* Au2SnSb (R-3m), +0.75% biaxial strain in the (11-20) plane: r2SCAN+rVV10 density of states within about 0.2 eV of the Fermi level 0.441 states/eV per atom, mean Fermi velocity 10.41 10⁵ m/s, energy relative to the unstrained cell 0.800 meV/atom, mean in-plane stress, positive in tension 0.721 GPa
* FeTaF6 (Fm-3m), +2% uniaxial strain along [001], other dimensions held: PBEsol density of states within about 0.2 eV of the Fermi level 0.611 states/eV per atom, spin polarisation near the Fermi level -100 %, largest spin moment on one atom 3.270 μB, energy relative to the unstrained cell 2.635 meV/atom, uniaxial stress, positive in tension 2.386 GPa
* Ti2HfSb (P4/mmm): HSE06 density of states within about 0.2 eV of the Fermi level 0.678 states/eV per atom, mean Fermi velocity 3.415 10⁵ m/s
* Mg2Nb2Ti (I4/mmm): optB88-vdW density of states within about 0.2 eV of the Fermi level 0.986 states/eV per atom
* Li2PdAl (F-43m): LDA density of states within about 0.2 eV of the Fermi level 0.361 states/eV per atom, mean Fermi velocity 8.511 10⁵ m/s
* Lu2HfN3 (P-3m1), on the lattice of Y2HfN3: PBEsol density of states within about 0.2 eV of the Fermi level 0.175 states/eV per atom
* ordered HgS0.25Te0.75 (C2/m): HSE03 density of states within about 0.2 eV of the Fermi level 0.425 states/eV per atom
* YNb2Ge2 (I4/mmm), on the lattice of YV2Ge2: WC density of states within about 0.2 eV of the Fermi level 0.306 states/eV per atom
* GeP (R3m): optB88-vdW density of states within about 0.2 eV of the Fermi level 0.057 states/eV per atom
* ScAgCuIn (F-43m): OFR2 density of states within about 0.2 eV of the Fermi level 0.379 states/eV per atom, mean Fermi velocity 6.271 10⁵ m/s
* Sn3S5Te (P3m1), on the lattice of Zr3S5Te: HSE06 density of states within about 0.2 eV of the Fermi level 0.122 states/eV per atom
* TlCoF6 (R-3): r2SCAN (remark: doubtful: the run may have ended in a false, metastable or unconverged electronic or spin state) density of states within about 0.2 eV of the Fermi level 0.591 states/eV per atom, spin polarisation near the Fermi level -100 %
* AgCuSb (F-43m), -3% biaxial strain in the (001) plane: HSE06 density of states within about 0.2 eV of the Fermi level 0.297 states/eV per atom, mean Fermi velocity 11.06 10⁵ m/s, mean in-plane stress, positive in tension -2.268 GPa
* MnGaGe (P4/nmm), -3.6% biaxial strain in the (100) plane: r2SCAN density of states within about 0.2 eV of the Fermi level 0.474 states/eV per atom, spin polarisation near the Fermi level -10.04 %, largest spin moment on one atom 3.024 μB, energy relative to the unstrained cell 21.76 meV/atom, mean in-plane stress, positive in tension -6.858 GPa [lab value: unstrained MnGaGe (Cu2Sb type, P4/nmm): ordered moment 1.66 μB (for Mn, M(I) site)]
* AgGeSb (P6_3mc), on the lattice of NaGeSb: HISS density of states within about 0.2 eV of the Fermi level 0.146 states/eV per atom
* WAgNi4 (F-43m): r2SCAN density of states within about 0.2 eV of the Fermi level 0.963 states/eV per atom, Drude plasma energy (mean over directions) 3.173 eV, resistivity times mean free path, ρλ (mean over directions) 10.04 10⁻¹⁶ Ω m²